Computed values

formula, symmetry, system, functional, remark, result
Ru, P63/mmc, "ordered Rh-for-Ru substitution (1 per 16 Ru sites), charge-neutral Ru15Rh cell with P-6m2 symmetry, under [0001] uniaxial tensile stress, remaining stresses zero", r²SCAN, -, tensile stress (true) at 10.9% extension 40.7 GPa; tensile stress (true) at 12.5% extension 40.4 GPa; tensile stress (true) at 15% extension 39.4 GPa
beta-Si3N4, P63/m, "Pd on Si's site, charge -1, spin 3/2, about Cs symmetry, nucleus: N with 3 Si at 1.72 to 1.73 Å, 4.49 Å from the atom with the most spin", HSE, the ground state is unsure, a_iso(¹⁴N) 1.63 MHz; dipolar hyperfine coupling T of ¹⁴N (A∥ = A_iso + 2T) 0.46 MHz; CQ(¹⁴N) -2.25 MHz; η 0.20; Voronoi spin population of the atom 0.024 electrons; s-projected spin magnetization within the atom's PAW sphere 0.002 electrons
SiF4 adsorbed on silicon-terminated IrSi(011) (lattice axes b < a < c) with a precoverage of 15.3 Si per nm², -, lateral cell area: 1.57 nm², optB88-vdW//rev-vdW-DF2, the same calculation in rev-vdW-DF2 missed its lab check on clean surfaces; the layer is metastable, energy of adsorption (negative = exothermic) -0.34 eV; adsorption energy relative to that on the clean surface (positive = destabilized) -0.02 eV
wurtzite ZnO(10-10) fluorinated to 11.9 F/nm², -, "C atom (in C5HF6O2; bonded to H and 2 C) of reacted hexafluoroacetylacetone (enol) (split into C5HF6O2 (on Zn) and H (on O)), adsorption density 0.75 nm⁻²", r2SCAN on r2SCAN+rVV10 geometries, "the surface is metastable, as it has a lower form; other products may be lower", "ground-state Bader charge of C -0.03 e; C Bader charge (core-hole state, incl. hole charge) -1.26 e; change in adsorbate Bader electron population from the ground state to the core-hole state (overestimates electron transfer) 0.19"
I-transfer step SiI3N(C(CH3)(NCH(CH3)2))(CH(CH3)2)* → SiI2N(C(CH3)(NCH(CH3)2))(CH(CH3)2)* + I* on the Ni/Si-terminated NiSi(010) surface (axes b < a < c), -, -, optB88-vdW//rev-vdW-DF2, the same calculation in rev-vdW-DF2 missed its lab check; the surface itself rearranges, ETS relative to the gas-phase reactant -0.74 eV
a-Al2O3 on a-InGaZnO4, -, Ga atom (bonded to 5 O at 1.85 to 2.03 Å; 3.6 Å from the defect's centre; 2.3 Å into the amorphous InGaZnO4 from the interface) at Sn on Ga's site with added H (charge +2; 1.1 Å into the amorphous InGaZnO4 from the interface) in a stack, PBEsol ΔSCF on HSE06 geometries, atoms' shifts narrowly missed their lab check; one small model of the interface; includes a wider rearrangement of the stack, "EB − ⟨EB⟩ for Ga 2p (average taken inside the amorphous InGaZnO4 without the defect) 0.22 eV; Ga 2p initial-state shift with respect to the average binding energy in the interior of the amorphous InGaZnO4 without the defect 0.19 eV; Ga 2p binding energy shift arising from final-state effects, relative to the average line inside the amorphous InGaZnO4 in the absence of the defect 0.03 eV"
one W atom adsorbed on the Rh(111) slab with an applied equibiaxial tensile strain of 1.5%, -, -, transition-state theory on RPBE with PBEsol's prefactor, not checked against measurements, adatom hop rate per path along the easy diffusion direction at 25 °C 120000 s⁻¹; adatom hop rate per path along the easy diffusion direction at 100 °C 3.6e+06 s⁻¹; adatom hop rate per path along the easy diffusion direction at 250 °C 1.8e+08 s⁻¹; adatom hop rate per path along the easy diffusion direction at 400 °C 1.5e+09 s⁻¹
a-InZnO (In:Zn = 1:2), -, "Zn atom (neighbours O at 1.94, 1.97 and 1.98 Å; H at 1.66 Å; nearest metal Zn at 2.86 Å; 1.66 Å from the defect) at an O vacancy holding one H (charge -1; as H on metal; the missing O was bonded to 2 In and 2 Zn; nearest metals Zn at 1.9 Å, In at 2.1 Å, Zn at 2.4 Å, In at 2.5 Å and Zn at 2.9 Å)", LAK on r2SCAN geometries, "such values missed their lab check; a learned potential made the glass; it may ionize in a larger cell; metals trap two of the electrons, and in HSE06 such forms are almost never as stable as charge +1; includes a lasting rearrangement of the glass", C_Q(⁶⁷Zn) -12.4 MHz; quadrupole asymmetry parameter η 0.72
a-HfO2 with F (reconstructed), -, "recoil ejection of O from the surface, oxygen at a depth of 2.49 Å from the slab's highest atom, attached through 2 O–Hf bonds, recoiling perpendicularly outward, 0 K, 1.19 nm² cell", r²SCAN, a learned potential made the glass, mean O-Hf bond length between it and the substrate before the kick 1.94 Å; initial Bader charge of the O recoil atom -1.23 e; mean Bader charge ⟨q_Hf⟩ of its bonding partners before the recoil 2.65 e
an O vacancy in amorphous In-Ga-Zn oxide (In:Ga:Zn = 2:3:1), -, "174-atom sample no. 2, Fermi level at the conduction band minimum, against ½O2", DD-PBE0, a learned potential made the glass; not checked against measurements; corrected for the glass's own relaxation, "formation energy E^f[X^q] of the lowest-energy site, q = +2 2.62 eV"
wurtzite AlN, P63mc, "scandium-for-aluminum substitution next to a nitrogen self-interstitial, charge +1, spin 1, about Cs symmetry, nucleus: Al with 4 N at 1.86 to 1.90 Å, 4.34 Å from the atom with the most spin, mean of 2 alike", DD-PBE0 on HSE06 geometries, the isotropic part lacks core polarization, isotropic hyperfine parameter a for ²⁷Al 3.30 MHz; ²⁷Al dipolar hyperfine coupling b (A∥ = a_iso + 2b) 0.53 MHz
gaseous P(NHMe)3, -, name: tris(methylamino)phosphine, binary-encounter-Bethe (BEB) theory on Hartree-Fock orbitals with an ωB97M-V threshold, not checked against measurements, peak position of the electron-impact ionization cross section 75 eV
a-InGaO (In:Ga = 3:1), -, "O atom (bonded to 4 In; 2.71 Å from the defect) at interstitial H (charge +1; as a hydroxyl; nearest metals In at 2.4 Å, In at 2.4 Å, In at 2.8 Å, In at 2.9 Å and In at 2.9 Å)", LAK on r2SCAN geometries, such values missed their lab check; a learned potential made the glass, NQCC C_Q for ¹⁷O 1.51 MHz
ligand-transfer intermediate in the gas-phase reaction Ta(CH3O)5 + Al(CH3)3 → Ta(CH3O)4(CH3) + Al(CH3O)(CH3)2, -, "spin singlet, original and newly formed bonds coexisting", r2SCAN-D4//ωB97X-D3(BJ), not checked against measurements, relative enthalpy ΔH at 298 K (isolated reactants taken as zero) -125.0 kJ mol⁻¹
reduced-density amorphous InGaZnO4 (ρ = 5.53 g cm⁻³), -, nearest metal to an H on metal at an O vacancy holding one H (charge -1; with two electrons trapped on metals), r2SCAN ΔSCF, "not checked against measurements; a learned potential made the glass; without the cell's charged background, about 0.2 eV higher per unit of positive charge; some sites may ionize in a larger cell; some sites aren't minima in HSE06; most sites are probably less stable than at charge +1", "mean In 3d core-level binding-energy shift over 4 In sites (relative to the In mean in the defect-free film) -0.03 eV; minimum In 3d core-level shift (CLS) across 4 In sites, referenced to the mean In binding energy in the defect-free film -0.20 eV; In 3d binding energy minus its mean over In atoms in the defect-free film, highest of 4 sites where the atom in question is In 0.10 eV"
α-Al2O3, R-3c, "Pd on Al's site, charge -2, spin 1/2, about C1 symmetry, nucleus: O with 3 Al at 1.75 to 1.87 Å and 1 Pd at 2.13 Å, 2.13 Å from the atom with the most spin", HSE, -, isotropic ¹⁷O hyperfine constant A_iso -7.57 MHz; ¹⁷O anisotropic HFCC A_aniso (A∥ = A_iso + 2A_aniso) -3.30 MHz; CQ(¹⁷O) 2.21 MHz; η 0.80; Voronoi spin population of the atom 0.015 electrons; s-projected spin magnetization within the atom's PAW sphere 0.001 electrons
MgO(111) with a bridging OH density of 13.1 nm⁻², -, "band of the O-H stretch of hydrogen-bonded OH bonded to three Mg (the higher in wavenumber of 2 such; one mode per cell) at the reacting site after the step O-H* + Hf(NMe2)4 → O-Hf(NMe2)3* + HNMe2, A_cell = 0.9 nm²", r2SCAN+rVV10, the product may have lower forms, "mean bond distance of the stretching bonds 0.968 Å; interatomic force constant along the bond axis, from the Cartesian Hessian 45.6 eV/Å²; H···N hydrogen bond distance 2.10 Å"
cluster of 5 Sn atoms on the bare TaC(100) surface, -, "most stable structure located, not reacted with the substrate", RPBE, "the same calculation in r2SCAN+rVV10 missed its lab check; a larger cell may hold a lower, longer shape", "energy gain per atom on clustering of isolated adatoms (positive if clustering is favorable) 0.04 eV; single-atom removal energy, referenced to an isolated adatom on the surface 0.03 eV; cohesive energy per atom of the adsorbed cluster, including its bonding to the surface, vs. free atoms (positive = bound) 2.90 eV; energy to split into supported clusters of 3 and 2 atoms -0.11 eV"
"silylated SiO2 (α-cristobalite, (101) face) with 2.4 –OSi(CH₃)₃ and 2.4 residual OH per nm²", -, "S atom (in O2S; bonded to 2 O, and to C of the surface) of reacted SO2 (turned into CH3O2S (with CH3 from the slab, on Si)), adsorption density 0.61 nm⁻²", PBEsol ΔSCF on r2SCAN+rVV10 geometries, "its lab check passed, but had no case like this; one of several forms of this termination; other products may be lower", "S 2p3/2 core-level binding energy (CLBE, from the surface's pre-adsorption vacuum level, aligned to one measured peak) 171.24 eV"
manganese substituted for silicon at the coincidence interface between silicon-terminated CoSi2(111) and tantalum-terminated WC-structured TaN(0001), -, "solute coverage 1 atom per 0.86 nm², 7:12 coincidence cell, 10.9° rotation, TaN strained -2.2% and -2.2%", RPBE, "the same calculation in r2SCAN missed its lab check; an idealized interface, with no sites tried inside the TaN; the conductor would break within itself first", "solute-induced change in the work of separation per solute atom in the Rice-Wang model, solute on the CoSi2 side after fracture (negative = embrittling) -0.53 eV"
bare Ir(111), -, "band of the rock of CH3 bonded to N (the 3rd highest in wavenumber of 3 such; one mode per cell) at the reacting site after the step SiMe3* → SiMe2* + Me* (earlier: SiMe3(NMe2) dissociates at its bond to NMe2), 1.0 nm² cell", r2SCAN+rVV10, such values missed their lab check in r2SCAN+rVV10; the product may have lower forms, vibrational frequency in the harmonic approximation 1071 cm⁻¹; harmonic wavenumber ν̃ of the deuterated analogue (D instead of H) 826 cm⁻¹
"freestanding Hf0.5Zr0.5O2 membrane with (001) faces and 6 cation layers, derived from the monoclinic P21/c polymorph", -, "Hf and Zr in alternate planes, 2×1 cell, bare, doped with 2 N for O and 1 O vacancy per 53 Å² cell, dopants in the outermost cation layer at the face with the lower vacuum level before doping", PBEsol on r2SCAN+rVV10 geometries, the same calculation in r2SCAN+rVV10 missed its lab check; the doped film is only metastable with the dopants in the middle, dopant E_seg vs. mid-film position (favorable if negative) -0.647 eV per N
trigonal W2C, P-31m, zinc interstitial migration, r²SCAN, -, Bader atomic charge of zinc in the transition-state configuration -0.18 e; μ(Zn) at the transition state 0 μB; relaxation volume at the saddle point 14.6 Å^3; closest Zn-W contact in the saddle-point configuration 2.25 Å; closest Zn-C contact in the saddle-point configuration 2.66 Å
clean (001)-oriented C54 TiSi2 surface, -, "surface Ti atom (bonded to 8 Si, and to Cl and Mo of the adsorbate; level with the adsorbate-free surface's top heavy atom; one of 2 alike) beside reacted MoCl5 (split into Cl3Mo (on Si and Ti) and 2 × Cl (on Ti)), adsorption density 0.64 nm⁻²", r2SCAN ΔSCF on r2SCAN+rVV10 geometries, "its lab check passed, but had no case like this; the thin slab distorts; the surface is metastable, as it has a lower form; may be in another magnetic state; other products may be lower", "Ti 2p3/2 CLS in the initial-state approximation, relative to the substrate peak 0.98 eV"
RuCp2 adsorbed on bare 4H-SiC(11-20), -, molecularly adsorbed at 0.93 per nm², r2SCAN+rVV10, "partly dissociated, with a bond stretched by over 18%", "total Bader charge summed over the adsorbate atoms, net of nuclear charge -0.51 e; ΔE_vac on adsorption -1.40 eV"
trigonal Ta2N, P-31m, "vacancy-mediated indium diffusion, occupying the Ta lattice site, associated with a missing Ta atom", r²SCAN, not checked against measurements; activation energies built on it missed their lab check, "migration barrier within the (001) plane 3.97 eV; upper bound on the migration barrier for three-dimensional diffusion 4.49 eV; maximum saddle-point energy of the dopant-moving jumps, with the lowest dopant–vacancy pair as zero 0.94 eV"
amorphous In-Ga oxide (In:Ga = 1:1), -, "O atom (bonded to 4 In; 2.37 Å from the defect) at an O vacancy holding one H (charge +1; as H on metal; the missing O was bonded to 3 In and 1 Ga; nearest metals In at 2.5 Å, In at 2.5 Å, In at 2.7 Å, Ga at 2.7 Å and In at 3.0 Å)", LAK on r2SCAN geometries, such values missed their lab check; a learned potential made the glass; includes a lasting rearrangement of the glass, NQCC C_Q for ¹⁷O -2.42 MHz
"Si DB (3 N back-bonds) with Sb on the Si site, Si3N4 on polar Al0.25Ga0.75N, near-interface", -, "amorphous Si3N4 on Al0.25Ga0.75N(000-1) (N face), interface no. 2, 5.1 Å from the interface into the Si3N4", r²SCAN, one site in one model; one charge is only metastable; the same calculation in HSE06 missed its lab check, "ε(-1/-2) − E_VBM, Al0.25Ga0.75N 3.04 eV"
zinc blende CdTe, F-43m, "germanium-for-cadmium substitution, ground-state configuration in each charge state", r²SCAN, not checked against measurements, "relaxation volume ΔV_rel of the 0 charge state 6.9 Å^3; slope of the defect formation energy versus biaxial strain in the (001) plane (tensile positive) for charge state 0 -11 meV/%; slope of defect formation energy vs. axial tensile strain, uniaxial stress in the [110] direction, q = 0 -6 meV/%"
diamond(111) with one H on each top C atom, -, "etch step (*C)3CH + HF(g) → (*C)3CF + H2(g) (HF replacing H), 0.88 nm² slab model", rev-vdW-DF2//r2SCAN+rVV10, r2SCAN+rVV10 missed its lab check on barriers, "activation energy from the adsorbed state 3.25 eV; transition-state energy minus the sum of the isolated reactant energies 3.15 eV; backward activation energy Ea,b (adsorbed products as reference) 2.59 eV; overall energy barrier (largest increase from any state to a subsequent one, including desorption) 3.25 eV"
polar Pca2₁ phase of HfO2 with 3.12 cat.% Y and F on 1.56% of anion sites, -, "cell and ions relaxed to zero stress, single Hf31YO63F SQS cell", r2SCAN+rVV10, not checked against measurements, one third of the trace of the optical dielectric tensor 4.68
elementary step HCOOH* → HCO* + OH* on Mo(321) at an Br precoverage of 6.3 nm⁻², -, lateral cell area: 1.11 nm², harmonic transition-state theory on r2SCAN+rVV10//rev-vdW-DF2, the same calculation in rev-vdW-DF2 missed its lab check on clean surfaces' barriers, log10 kf(200 °C) in s⁻¹ 10.5; log10 kf(300 °C) in s⁻¹ 10.9; log10 kf(400 °C) in s⁻¹ 11.2; log10 of the backward rate constant in site⁻¹ s⁻¹ at 300 °C and unit coverages -4.0